First-principles data

With r²SCAN, we obtain for α-tin(II) sulfide (Pnma) (-0.75% biaxial strain parallel to (001)) an elastic strain energy of 0.354 meV per atom and an average of the two in-plane principal stresses (tension taken as positive) of -0.289 GPa.

With Stillinger-Weber (force field), we obtain for Zn3SSe2 (I-4m2) (+1.6% biaxial strain parallel to (001)) an elastic strain energy of 3.359 meV per atom and an average of the two in-plane principal stresses (tension taken as positive) of 1.517 GPa.

Calculations on GaAl2As3 (P3m1) (-2% biaxial strain parallel to (10-10)) with PET-MAD-S 1.6 (machine-learned potential) yield an elastic strain energy of 7.917 meV per atom and an average of the two in-plane principal stresses (tension taken as positive) of -2.876 GPa.

Calculations on Cu2CoCrO4 (C2/m) (-2.4% biaxial strain parallel to (001)) with GGA-PBEsol (remark: doubtful) yield an elastic strain energy of 9.224 meV per atom.

Calculations on Ti2ZrNi4Sb4 (I-42m) (strained +4.5% in shear between [100] and [001]) with GGA-PBEsol yield an elastic strain energy of 7.491 meV per atom and a shearing stress of 2.872 GPa.

Calculations on wurtzite-derived Zn3MoN4 (-3% biaxial strain parallel to (001)) with vdW-DF-cx yield an elastic strain energy of 18.59 meV per atom and an average of the two in-plane principal stresses (tension taken as positive) of -8.184 GPa.

Calculations on lead hafnate (R3m) (-2.25% biaxial strain parallel to (0001)) with WC yield an elastic strain energy of 13.27 meV per atom and an average of the two in-plane principal stresses (tension taken as positive) of -6.556 GPa.

With GFN1-xTB (tight binding), we obtain for nickel disilicide (Fm-3m) (uniaxial strain ∥ [110]: +2%) an elastic strain energy of 0.204 meV per atom and a uniaxial stress (tension positive) of 0.326 GPa.